Simulation summary

compound	system	theory	remark	result
silanol-terminated SiO₂ (α-cristobalite, (101) face) with 4.9 single ≡Si–OH sites per nm²	Cl atom (in Cl2H2O2W; bonded to W; accepting an H bond from O) of the adsorbed product of the step O-WCl3(OH)* + H2O → O-WCl2(OH)2* + HCl (earlier: WCl5 binds at O-H and loses Cl as HCl, then H2O replaces the grafted group's Cl with OH, releasing HCl), adsorbate coverage of 0.61 per nm²	HSE06 ΔSCF on r2SCAN+rVV10 geometries	not checked against measurements; the product may have lower forms	Cl 2p3/2 binding energy minus that of Cl bonded to H in gaseous HCl -3.12 eV
breaking of the Ge-Si bond in a cluster model of SiGe, Ge(SiH₃)₂(OH)-SiH₃, by HF with H₃O⁺ participation in the aqueous phase	1 M pre-complexed etchant, +3 explicit H2O, direct reaction, no adduct formed	ωB97M-V/SMD//B3LYP-D4	this method missed its lab check	free energy of the pre-reaction complex with respect to the isolated reactants at 25 °C 9.9 kJ/mol; Gibbs free energy of the transition state (Ge–F formation, Ge–Si cleavage, 2 H transfers) relative to the separated reactants at 25 °C 162.9 kJ/mol; G_rel of the product complex (25 °C, reference: infinitely separated reactants) -15.8 kJ/mol